According to r²SCAN, CaMoSe₄ [I4₁/a, #88] has a calculated band gap of 0.30 eV.
At the r²SCAN level, Ti<sub>2</sub>SrPbO<sub>6</sub> [No. 123] (at a pressure of 6 GPa) shows a lattice constant a of 3.887 Å, a lattice constant c of 7.780 Å, a density of 6.873 g/cm³, a mean distance to the nearest neighbour of 2.100 Å, a shortest distance from O to its first shell of neighbours of 1.933 Å and a longest distance from O to its first shell of neighbours of 1.957 Å.